DFT results

polar Pca2₁ phase of ZrO2 with 3.12 cat.% Sr and compensating vacancies on 1.56% of O sites, (001) layer under equibiaxial strain of 0%, one Zr31SrO63 special quasi-random cell, domain-wall-free switching with interchange of spacer and polar sublayers by HSE06 on r²SCAN+rVV10 geometries => computed band gap (at the transition state) 5.3 eV
the gas-phase ion-pair formation e⁻ + MoO2(NEtMe) → MoO(NEtMe)⁺ + O⁻ + e⁻ by PBE0-D3(BJ)//ωB97X-D3(BJ) (remark: not checked against measurements) => thermochemical threshold energy at 0 K 12.16 eV
a-Si3N4 surface bearing 4.3 NH2 groups and 4.3 NH groups per nm², reaction N-H* + Ru(tmm)(CO)3 → N-Ru(CO)3(tmm·H)* (Ru(tmm)(CO)3 = tricarbonyl(trimethylenemethane)ruthenium) at a full inhibitor layer of butyltrihydroxysilane (bound by Si(nBu)(OH)3 + NH2* → SiC4H11O3* + NH3; 3.4 per nm²), less one molecule per cell,, 1.16 nm² slab cell, gas phase at 10 Pa by transition-state theory on HSE06-D3(BJ)//r²SCAN+rVV10 (remark: not checked against measurements; its edge-sharing tetrahedra may be unusually reactive; one patch of a glass that a learned potential made; the reference layer relaxed to a lower form; the slab has a lower form; with estimated vibrations) => log10 of the rate constant of the reaction from the adsorbed state in s⁻¹ (250 °C) -6.9
clean monoclinic ZrO2(-111), ordered monolayer of the alcohol C18H38O (R-OH → RO* + H*, R = octadecyl, H* on a surface anion), packing density 4.51 molecules/nm², 2 per supercell by optB88-vdW on rev-vdW-DF2 geometries (remark: not checked against measurements; protons moved, so the layer isn't quite the equation's product) => reaction energy per molecule (from the uncoated surface and the gas, negative if favourable) -3.38 eV
amorphous 1:3:6 indium-gallium-zinc oxide, In atom (bonded to 6 O; 3.85 Å from the defect) at an O vacancy holding one H (charge +1; as H on metal; the missing O was bonded to 1 In, 1 Ga and 2 Zn; nearest metals Ga at 1.9 Å, Zn at 2.0 Å, Zn at 2.4 Å, In at 2.8 Å and Zn at 3.6 Å) by LAK on r²SCAN geometries (remark: such values missed their lab check, which had only other elements; a learned potential made the glass; the sign means little, as η is near 1) => quadrupole coupling C_Q of ¹¹⁵In -173 MHz
CF3 adsorbed on the clean NiAl(110) surface, coverage 1.08 per nm², reacted: split into CF2 (on Ni) and F (on Al), 1 C-F bond opened by vdW-DF2 (remark: the same calculation in r2SCAN+rVV10 missed its lab check; other products may be lower) => reactive adsorption energy from the gas (negative if exothermic) -2.59 eV
amorphous InGaZnO4 (cooled at 270 K/ps), Zn atom (neighbours O at 1.91, 1.99 and 2.03 Å; H at 1.69 Å; nearest metal In at 3.05 Å; 1.69 Å from the defect) at an O vacancy holding two H (charge +2; as one H on metal and a hydroxyl; the missing O was bonded to 1 In, 1 Ga and 2 Zn; nearest metals Ga at 1.8 Å, Zn at 2.1 Å, In at 2.3 Å, Zn at 2.5 Å and Zn at 3.3 Å) by r2SCAN meta-GGA (remark: not checked against measurements; a learned potential made the glass; without the cell's charged background, about 0.2 eV higher per unit of positive charge; with the core hole its sign may differ) => initial-state Zn 1s binding-energy shift (relative to its element's mean in the defect-free film) 0.66 eV, initial-state Zn 1s binding-energy shift (relative to the same atom without the defect) 0.33 eV
dried amorphous SiO2, with strained, exposed Si and 1.4 free OH per nm², surface O atom (bonded to Si, and to Mg of the adsorbate; 0.8 Å below the adsorbate-free surface's top heavy atom) beside reacted MgCp2 (split into C5H5Mg (on O) and C5H5 (on Si)), coverage 0.69 per nm² by r²SCAN on r²SCAN+rVV10 geometries (remark: one small patch, and a learned potential made the glass; the surface is metastable, as it has a lower form; other products may be lower) => Bader charge of O (ground state) -1.60 e, Bader charge of O (with the core hole, counting its charge) -0.86 e